Calculated properties

Sc<sub>4</sub>Zr<sub>2</sub>In<sub>3</sub>N<sub>3</sub> (C2/c, monoclinic) by r²SCAN → number of electrons in occupied 3d states per Sc atom 1.7, DOS-weighted average of E − E<sub>F</sub> over occupied Sc 3d states -2.20 eV, number of electrons in occupied 4d states per Zr atom 2.7, DOS-weighted average of E − E<sub>F</sub> over occupied Zr 4d states -2.42 eV, number of electrons in occupied 5s states per In atom 1.2, DOS-weighted average of E − E<sub>F</sub> over occupied In 5s states -5.23 eV
ordered ScPtIn<sub>1.5</sub>Ga<sub>0.5</sub> (Cm, monoclinic) by r²SCAN → C<sub>11</sub> 180 GPa, C<sub>12</sub> 77.6 GPa, C<sub>13</sub> 81.0 GPa, C<sub>22</sub> 162 GPa, C<sub>23</sub> 109 GPa, C<sub>33</sub> 128 GPa
Sr<sub>2</sub>Au<sub>2</sub>Sn (Immm, orthorhombic) by r²SCAN → C<sub>44</sub> 17.1 GPa, C<sub>55</sub> 27.3 GPa, C<sub>66</sub> 30.7 GPa
Ba<sub>5</sub>Fe<sub>3</sub>F<sub>19</sub> (I4/m, tetragonal) by r²SCAN+U → mean Bader charge on barium atoms 1.75 e, mean Bader charge on iron atoms 2.13 e, mean Bader charge on fluorine atoms -0.80 e
ordered W<sub>0.75</sub>Mo<sub>0.25</sub>Se<sub>0.5</sub>S<sub>1.5</sub> (P-6m2, hexagonal) by r²SCAN+rVV10 → number of electrons in occupied 3p states per S atom 4.3, occupied S 3p band center relative to the valence band maximum -4.21 eV
C<sub>18</sub>H<sub>26</sub>N<sub>4</sub>NiO<sub>4</sub> (P-1, triclinic) by r²SCAN+rVV10 shifted to the HSE06 gap → direct absorption onset at α = 1 μm⁻¹ 4.92 eV, calculated absorption onset relative to the band gap 0.45 eV, direct absorption onset at α = 10 μm⁻¹ 4.98 eV, linear absorption coefficient (direct transitions, 589 nm) 0.00 per μm, ideal solar cell efficiency η (thickness L = 0.5 μm, direct absorption) 0.0 %
CaAg<sub>2</sub>Sn (Pmmn, orthorhombic) by r²SCAN → g(E<sub>F</sub>) 0.22 per eV per atom
elpasolite Cs<sub>2</sub>NaLaBr<sub>6</sub> (Fm-3m, cubic) by r²SCAN+rVV10 → mean Bader charge on cesium atoms 0.88 e, mean Bader charge on sodium atoms 0.87 e, mean Bader charge on lanthanum atoms 1.99 e, mean Bader charge on bromine atoms -0.77 e
HfSnMoO6 (P42nm) by r²SCAN → mean Bader charge on hafnium atoms 2.75 e, mean Bader charge on tin atoms 2.58 e, mean Bader charge on molybdenum atoms 2.36 e, mean Bader charge on oxygen atoms -1.28 e
NbON (Fdd2, orthorhombic) by r²SCAN → ratio of bulk to shear moduli (K/G) 2.14, longitudinal sound velocity v<sub>L</sub> 7.90 km s⁻¹, speed of sound (transverse waves) 4.24 km s⁻¹, mean sound velocity v<sub>m</sub> 4.74 km s⁻¹, θ<sub>Debye</sub> 638 K, minimum lattice thermal conductivity 1.9 W/m·K
Hf<sub>6</sub>Rh<sub>5</sub>Ir (Immm, orthorhombic) by r²SCAN → unscreened free-carrier plasma energy ħω_p 4.78 eV, lowest principal unscreened plasma frequency 4.26 eV, lowest plasmon energy 12.43 eV, localized surface plasmon resonance quality factor −ε<sub>1</sub>/ε<sub>2</sub> at 633 nm 0.73, opaque-surface solar absorptance α<sub>sol</sub> 38 %, visible transmittance T<sub>vis</sub> at a film thickness of 10 nm 52 %
Pd<sub>8</sub>Al<sub>2</sub>B (C2/m, monoclinic) by r²SCAN → enthalpy of formation -0.48 eV atom⁻¹